At the GFN1-xTB (tight binding) level, InAlGa3P3As2 [Cm] shows an E_mix (ref. InAl4P3As2 and InGa4P3As2, both Imm2) of -19.62 meV/atom.